Computed values

When an iron-for-titanium substitution (FeTi) in Mg₂TiO₄ (magnesium orthotitanate) (P4₁22) (1 in every 4 substituted) is calculated with r²SCAN+SOC, the net spin moment of the cell is 2 μB, the largest spin moment on one atom is 1.863 μB and the largest orbital moment on one atom, in size is 0.027 μB. We ran PET-OMat-S (machine-learned potential) on the (110) surface of Ti3Nb2Ru5 (P4/mmm) (4.3 Å film) and found that its surface energy is 2.19 J/m². When a neutral N interstitial in TiNbMo2Al12 (I4/mmm) (32-atom cell, from the pure elements) is calculated with PBEsol, the formation energy is -0.01 eV. When the (001) surface of GdNi4As2 (P42/mnm) (9.3 Å film) is calculated with HSE06 (remark: doubtful), the work function is 3.97 eV. When a neutral Rh-on-Mn antisite in MnRhAs (P63mc) (36-atom cell) is calculated with r2SCAN, the density of states within about 0.4 eV of the Fermi level is 0.402 states/eV per atom, the spin polarisation near the Fermi level is 10.62 %, the net spin moment of the cell is 40.87 μB and the largest spin moment on one atom is 4.011 μB. When Sc₆Zn₅Si (Cmmm) is calculated with N12 (remark: doubtful: it includes the strain energy of another functional's geometry), the formation energy is -0.41 eV per atom. When the (11-20) surface of delafossite ScCuO2 (R-3m) (9.6 Å film) is calculated with PET-OMAD-S+D3(BJ) (machine-learned potential), the surface energy is 1.48 J/m². We ran r2SCAN on a neutral copper-on-iron antisite defect (CuFe) in FePtPdCu (I4̄m2) (32-atom supercell) and found that its mean outward shift of the defect site's first shell of neighbours is -0.003 Å and its largest shift of a host atom is 0.017 Å. When a palladium-for-copper substitution (PdCu) in IrRhCuSi (F4̄3m) (1 in every 8 substituted) is calculated with vdW-DF-cx (remark: doubtful: it includes the strain energy of another functional's geometry), the substitution energy is 0.98 eV. We ran r2SCAN on a tungsten-for-indium substitution (WIn) in monoclinic indium germanate (1 in every 6 substituted) and found that its net spin moment of the cell is 2.926 μB. We ran r²SCAN+rVV10 on the (100) facet of Ti₂Co₂Cu (P4/mbm) (13.3 Å thick layer) and found that its work function is 3.92 eV. We ran PET-OMat-S (machine-learned potential) on Co7RhZn4B4 (P1) and found that its volume is 10.4 Å³ per atom. When the (100) facet of AlZrTaO₆ (P4₂nm) (4.7 Å thick layer) is calculated with r2SCAN, the surface energy is 1.26 J/m². We ran PBEsol on a zinc-for-indium substitution (ZnIn) in InGaAl₂O₆ (R3m) (1 in every 4 substituted) and found that its net spin moment of the cell is 1 μB and its largest spin moment on one atom is 0.113 μB. When Mg2AuZn3 (R-3m) is calculated with r2SCAN, the formation energy is -0.29 eV per atom. When a silicon-for-palladium substitution (SiPd) in L12 TiPd₃ (1 in every 24 substituted) is calculated with r2SCAN, the density of states within about 0.4 eV of the Fermi level is 1.018 states/eV per atom.